Computed values

amorphous InGaZnO4 of low density (5.53 g/cm³), O atom (bonded to 2 In and 1 Zn at 1.86 to 2.15 Å), defect-free, quenched sample 5
functional: r²SCAN with semicore states
remark: such values missed their lab check; a learned potential made the glass
quadrupole coupling C_Q of ¹⁷O: 4.86 MHz